Computed values

Within B3PW91, Sn2GeSSe5 [Cm] (remark: doubtful: it includes the strain energy of another functional's geometry) is found to have a mixing enthalpy with respect to P31m Sn3SSe5 and P31m Ge3SSe5 of 12.18 meV atom⁻¹.